Calculated properties

- trigonal Sn3ZrSe8 (P-3m1, No. 164): PBE0@PBE calculated lowest direct band-gap energy E_dir 2.021 eV
- cubic Ti2SrBaO6 (Fm-3m, No. 225), -1.5% strain applied along the [111] axis: DFT-PBE calculated bandgap 1.8 eV [experimental value: Ba0.5Sr0.5TiO3 (alloy, Pm-3m): optical gap 3.05 eV (film, spin-coated at 5500 rpm on Si(100), annealed 850 C, reflectance Tauc plot)]
- rhombohedral Na2HCl (R-3m, No. 166): DFT-r2SCAN mean atomic volume 18 Å³ per atom
- orthorhombic Mo2TiSi6 (C222, No. 21): PET-OMat-S (machine-learned potential) mean atomic volume 14 Å³ per atom
- Al4Se3S (Cm), on the lattice of Ga4Se3S: HSE06@PBE calculated lowest direct band-gap energy E_dir 2.070 eV
- AuAg3In3Ga (Amm2), -2% biaxial strain in the (010) plane: PET-OMat-S (machine-learned potential) mean atomic volume 20 Å³ per atom
- rhombohedral Ag3Au (R-3m, No. 166): DFT-PBE DOS near EF (about ±0.2 eV) 0.254 states/eV per atom, average electron speed at the Fermi level 13.34 10⁵ m/s
- CrMnS2Br2, freestanding sheet, in the CoCrS2Br2 lattice: AM05 net magnetization 1.0 μB/atom